{"formula": "melt-quenched amorphous InGaZnO₄ (quench rate 3 K/ps)", "case": "O atom (neighbours In at 2.08 Å (which has 5 O), In at 2.12 Å (5 O), In at 2.17 Å (6 O); 2.54 Å from the defect) at an O vacancy holding two H (charge 0; as two H on metals; the missing O was bonded to 1 In, 1 Ga and 2 Zn; nearest metals Ga at 1.9 Å, Zn at 2.2 Å, In at 2.4 Å, Zn at 2.5 Å and Ga at 3.5 Å)", "xc": "HSE06 ΔSCF on r2SCAN geometries", "remark": "not checked against measurements; a learned potential made the glass", "ΔE_B(O 1s) with respect to the pristine-film O average [eV]": -0.33}